Computed values

Crystal; System; Functional; Remark; Result
the reaction HCl* → Cl* + H* on Al/Ru-terminated RuAl(110); -; RPBE//rev-vdW-DF2; the saddle is mainly another motion than the bond's breaking; "intrinsic activation energy of the surface step, from the adsorbed reactant 0.02 eV; transition-state energy referenced to the vapor-phase reactant 0.03 eV"
reaction Ir(MeCp)(cod)* → Ir(MeCp)* + cod* on Ir(211) precovered with 7.7 NH per nm²; 1.82 nm² cell, cod: 1,5-cyclooctadiene; RPBE//rev-vdW-DF2; "DFT didn't follow the whole path; the reactant is unbound in this method, so this means little"; intrinsic activation energy of the surface step, from the adsorbed reactant 2.11 eV
reaction Rh(C2H4)2(acac)* → Rh(C2H4)(acac)* + C2H4* on Rh(111) precovered with 15.9 Zn per nm²; 1.57 nm² cell, acac: acetylacetonate; r²SCAN+rVV10//rev-vdW-DF2; "the same calculation in rev-vdW-DF2 missed its lab check on clean surfaces' barriers; the slab's lower magnetic state isn't used"; "intrinsic activation energy of the surface step, from the adsorbed reactant 0.59 eV; transition-state energy referenced to the vapor-phase reactant -0.42 eV"
bond-breaking step (CH3)3CNH2* → (CH3)3CNH* + hydrogen adatom on molybdenum (110) with a preadsorbed C6H6 density of 1.7 nm⁻²; 1.75 nm² cell; optB88-vdW//rev-vdW-DF2; the same calculation in rev-vdW-DF2 missed its lab check on clean surfaces' barriers; intrinsic activation energy of the surface step, from the adsorbed reactant 0.80 eV
reaction AlH3(N(CH3)3)* → AlH3* + N(CH3)3* on Al-terminated θ-CuAl2(001) precovered with 3.3 (Cp) per nm²; 1.83 nm² cell; optB88-vdW//rev-vdW-DF2; "the same calculation in rev-vdW-DF2 missed its lab check on clean surfaces' barriers; the surface itself rearranges; an adsorbed state may be short-lived; the barrier may be far too high, as the path may not begin at the reactant's lowest pose; the saddle has no imaginary mode on a rigid slab; the layer rearranges into a higher form than its reference, and a lower one may exist; the search may have missed a lower arrangement of the layer"; intrinsic activation energy of the surface step, from the adsorbed reactant 0.93 eV
H loss from SiH4* to give SiH3* and H* on the Si-terminated (112) facet of tetragonal-phase MoSi2 already carrying 6.5 Br adatoms per nm²; 1.24 nm² cell; rev-vdW-DF2; "this method missed its lab check on clean surfaces' barriers; the surface itself rearranges; the layer has a lower arrangement that the search missed; the layer rearranges into a higher form than its reference, and a lower one may exist"; intrinsic activation energy of the surface step, from the adsorbed reactant 0.57 eV
reaction Ru(Me-amd)2(CO)2* → Ru(Me-amd)(CO)2* + Me-amd* on Ru(0001) precovered with 5.7 NH per nm²; 1.59 nm² cell, Me-amd: N,N'-dimethylacetamidinate; r²SCAN+rVV10//rev-vdW-DF2; the same calculation in rev-vdW-DF2 missed its lab check on clean surfaces' barriers; "intrinsic activation energy of the surface step, from the adsorbed reactant 0.68 eV; transition-state energy referenced to the vapor-phase reactant -3.44 eV"
reaction SiH3CH3* → CH3* + SiH3* on the Ni/Si termination of NiSi(111) precovered by CH2CHCH2 at 1.7 per nm²; 1.16 nm² cell; rev-vdW-DF2; this method missed its lab check on clean surfaces' barriers; "intrinsic activation energy of the surface step, from the adsorbed reactant 0.86 eV; reverse reaction barrier with respect to separately adsorbed products 2.04 eV; transition-state energy referenced to the vapor-phase reactant 0.51 eV"
reaction Hf(N(CH3)2)Cp(NH)* → Hf(N(CH3)2)(Cp)* + NH* on Hf/N-terminated HfN(100); -; r²SCAN+rVV10//rev-vdW-DF2; the same calculation in rev-vdW-DF2 missed its lab check; intrinsic activation energy of the surface step, from the adsorbed reactant 2.07 eV
the reaction CH3CH2CCHCCHCH* → CHCHCCHC* + C2H5* on Co/Si-terminated CoSi2(110); -; optB88-vdW//rev-vdW-DF2; the same calculation in rev-vdW-DF2 missed its lab check; intrinsic activation energy of the surface step, from the adsorbed reactant 1.47 eV